Computed values

With HSE06, we obtain for a vacancy on the Sb sublattice in GeSb4S7 [P21/m] (2e site (0.85, 0.25, 0.45)) a charge-state transition level (-1/-3) referenced to the VBM of 0.66 eV and a charge-state transition level (-1/-3) under the CBM of 0.97 eV.
With r²SCAN with HSE06 band edges, we obtain for O substituting for Se in RuPSe [P21/c] (remark: further charges may be stable) a charge-state transition level (+2/0) referenced to the VBM of 0.28 eV, a charge-state transition level (+2/0) under the CBM of 0.54 eV, a charge-state transition level (0/-1) referenced to the VBM of 0.51 eV, a charge-state transition level (0/-1) under the CBM of 0.31 eV, a charge-state transition level (-1/-2) referenced to the VBM of 0.74 eV and a charge-state transition level (-1/-2) under the CBM of 0.08 eV.
With HSE06, we obtain for substitutional Al neighboring substitutional Al in C [Fd-3m] a charge-state transition level (+1/0) referenced to the VBM of 0.55 eV, a charge-state transition level (+1/0) under the CBM of 4.75 eV, a charge-state transition level (0/-1) referenced to the VBM of 4.00 eV, a charge-state transition level (0/-1) under the CBM of 1.31 eV, a charge-state transition level (-1/-2) referenced to the VBM of 4.51 eV and a charge-state transition level (-1/-2) under the CBM of 0.79 eV.
Calculations on a vacancy on the As sublattice in K2Mg2AsP [P4mm] with HSE06 yield a charge-state transition level (+2/+1) referenced to the VBM of 0.47 eV, a charge-state transition level (+2/+1) under the CBM of 1.80 eV, a charge-state transition level (+1/0) referenced to the VBM of 2.09 eV and a charge-state transition level (+1/0) under the CBM of 0.17 eV.
With HSE06, we obtain for interstitial Hf in barium hafnium oxide Ba4Hf3O10 [I4/mmm] a charge-state transition level (+4/+2) referenced to the VBM of 4.64 eV and a charge-state transition level (+4/+2) under the CBM of 0.55 eV.
Calculations on a vacancy on the Pt sublattice in magnesium platinum oxide MgPt3O6 [Cmmm] (Wyckoff site 2b, x = 0.5, y = 0, z = 0) with r²SCAN with HSE06 band edges (remark: further charges may be stable) yield a charge-state transition level (0/-1) referenced to the VBM of 0.06 eV, a charge-state transition level (0/-1) under the CBM of 1.28 eV, a charge-state transition level (-1/-2) referenced to the VBM of 0.23 eV and a charge-state transition level (-1/-2) under the CBM of 1.10 eV.
Calculations on Si substituting for Ga neighboring C substituting for O in β-Ga2O3 [C2/m] with r²SCAN (remark: C_O–Si_Ga(+5) may not be converged) yield a charge-state transition level (+5/+1) referenced to the VBM of 1.14 eV.
With HSE06, we obtain for a vacancy on the O sublattice in Ba3Si2B6O16 [P-1] (crystallographic site 2i, (x, y, z) = (0.37, 0.95, 0.2)) (remark: further charges may be stable) a charge-state transition level (+2/0) referenced to the VBM of 3.49 eV and a charge-state transition level (+2/0) under the CBM of 3.88 eV.
With r²SCAN with HSE06 band edges, we obtain for Sb vacancy in Ti2Rh2SbAs [Pm] (site 1b at 0.37 0.5 0.62) (remark: further charges may be stable) a charge-state transition level (-2/-3) referenced to the VBM of 1.24 eV and a charge-state transition level (-2/-3) under the CBM of 0.25 eV.
With DD-RSH-CAM, we obtain for Si substituting for N in rock-salt ScN a charge-state transition level (+2/+1) referenced to the VBM of 0.52 eV, a charge-state transition level (+2/+1) under the CBM of 0.43 eV, a charge-state transition level (+1/0) referenced to the VBM of 0.71 eV and a charge-state transition level (+1/0) under the CBM of 0.24 eV.
With HSE06, we obtain for F substituting for O in Li2Mg2(SO4)3 [Pbcn] (Wyckoff position 8d at (0.06, 0.45, 0.64)) a charge-state transition level (+1/-1) referenced to the VBM of 3.37 eV and a charge-state transition level (+1/-1) under the CBM of 4.40 eV.
With r²SCAN+rVV10 with HSE06 band edges, we obtain for a vacancy on the P sublattice in CdSnAsP [I212121] a charge-state transition level (0/-1) referenced to the VBM of 0.36 eV and a charge-state transition level (0/-1) under the CBM of 0.39 eV.
Calculations on Pb substituting for Tl in Tl2SiS3 [P-1] (crystallographic site 2i, (x, y, z) = (0.31, 0.26, 0.61)) with r²SCAN+rVV10 with HSE06 band edges yield a charge-state transition level (+1/0) referenced to the VBM of 2.18 eV, a charge-state transition level (+1/0) under the CBM of 0.46 eV, a charge-state transition level (0/-1) referenced to the VBM of 2.32 eV and a charge-state transition level (0/-1) under the CBM of 0.32 eV.
Calculations on interstitial Cu neighboring Zn substituting for Al in α-Al2O3 with r²SCAN (remark: Zn_Al–Cu_i can rearrange into a lower defect) yield a charge-state transition level (+1/0) referenced to the VBM of 2.47 eV.
With r²SCAN with HSE06 band edges, we obtain for P on S's site in Co3InSnS2 [R-3m] a charge-state transition level (0/-1) referenced to the VBM of 0.01 eV and a charge-state transition level (0/-1) under the CBM of 0.71 eV.
With r²SCAN with HSE06 band edges, we obtain for Ba vacancy in yavapaiite-type BaGe(PO4)2 [C2/m] a charge-state transition level (-1/-2) referenced to the VBM of 1.87 eV and a charge-state transition level (-1/-2) under the CBM of 4.67 eV.
Calculations on Nb vacancy in ZnZrNb2O8 [P2] (site 1d at 0.5 0.89 0.5) with r²SCAN with HSE06 band edges (remark: further charges may be stable) yield a charge-state transition level (0/-1) referenced to the VBM of 1.84 eV, a charge-state transition level (0/-1) under the CBM of 3.01 eV, a charge-state transition level (-1/-5) referenced to the VBM of 2.25 eV and a charge-state transition level (-1/-5) under the CBM of 2.60 eV.
Calculations on Al substituting for Mg in CaAl2Si2-type BaMg2As2 [P-3m1] with r²SCAN+rVV10 with HSE06 band edges yield a charge-state transition level (+1/0) referenced to the VBM of 1.64 eV and a charge-state transition level (+1/0) under the CBM of 0.03 eV.
Calculations on N substituting for O neighboring Hf substituting for Si in alpha-quartz SiO2 [P3221] with r²SCAN yield a charge-state transition level (+2/+1) referenced to the VBM of 0.42 eV, a charge-state transition level (+1/0) referenced to the VBM of 0.87 eV and a charge-state transition level (0/-1) referenced to the VBM of 2.85 eV.
With HSE06, we obtain for Mg substituting for Al in Ca3Al2Si3O12 [Ia-3d] (remark: further charges may be stable) a charge-state transition level (+1/0) referenced to the VBM of 0.58 eV, a charge-state transition level (+1/0) under the CBM of 6.49 eV, a charge-state transition level (0/-1) referenced to the VBM of 0.70 eV and a charge-state transition level (0/-1) under the CBM of 6.36 eV.
With r²SCAN with HSE06 band edges, we obtain for interstitial H in magnesium cadmium zinc oxide Mg2CdZnO4 [I-42m] a charge-state transition level (+1/0) referenced to the VBM of 2.92 eV and a charge-state transition level (+1/0) under the CBM of 0.07 eV.
Calculations on Si substituting for Al in ordered In0.5Al0.5P [P-4m2] with DD-RSH-CAM (remark: further charges may be stable) yield a charge-state transition level (+1/0) referenced to the VBM of 2.33 eV and a charge-state transition level (+1/0) under the CBM of 0.05 eV.
With DD-RSH-CAM, we obtain for interstitial H in lanthanum tin sulfide La2SnS5 [Pbam] a charge-state transition level (+1/0) referenced to the VBM of 0.64 eV and a charge-state transition level (+1/0) under the CBM of 0.00 eV.
With r²SCAN with HSE06 band edges, we obtain for N substituting for S in ordered Ge0.5Si0.5S2 [I-4] a charge-state transition level (+1/0) referenced to the VBM of 0.31 eV, a charge-state transition level (+1/0) under the CBM of 3.27 eV, a charge-state transition level (0/-1) referenced to the VBM of 1.19 eV and a charge-state transition level (0/-1) under the CBM of 2.39 eV.